## Ti4Ge3Si (1 0 0) in P2_1/m
r²SCAN results
surface energy: 1.5 J/m²

## fluorite-type CoSi2 (1 1 0) in Fm-3m, spin-restricted
r²SCAN results
surface energy: 2.0 J/m²

## beta-ZrSi (0 1 0)
PBEsol results
surface energy: 2.2 J/m²

## Sc2CoIr5B2 (1 1 0) in P4/mbm, different cut, spin-unpolarized
r²SCAN results
surface energy: 2.5 J/m²

## Ba4CdSn11O16 (1 0 0) in Pm
r²SCAN results
surface energy: 0.4 J/m²

## CaHf2N3 (10-12) in P-3m1
r²SCAN results
surface energy: 1.4 J/m²

## NaTa3N5 in Cmcm, (100) surface
r²SCAN results
surface energy: 1.2 J/m²

## CaMgAl in Imma, (100) surface
r²SCAN results
surface energy: 0.9 J/m²

## Ni2In-type Zr2Al (10-10)
r²SCAN results
surface energy: 1.9 J/m²

## Li2Ga3SbO8 in P4332, (100) surface
r²SCAN results
surface energy: 1.2 J/m²

## KCu3Sb2 (2 0 1) in C2/m
r²SCAN results
remark: perhaps lowered by a distortion
surface energy: 0.4 J/m²

## TiMn2 (10-11) in P6_3/mmc
r²SCAN results
surface energy: 2.4 J/m²

## Au3HfTe4 in C2/m, (100) surface
r²SCAN results
surface energy: 0.0 J/m²

## UFeZn2 (1 0 0) in P2_1/m
r²SCAN results
surface energy: 1.7 J/m²

## MgCuAs (4 1 0) in Pnma
PBEsol results
surface energy: 0.7 J/m²

## monoclinic LaBO3 (1 0 -1)
r²SCAN results
surface energy: 0.8 J/m²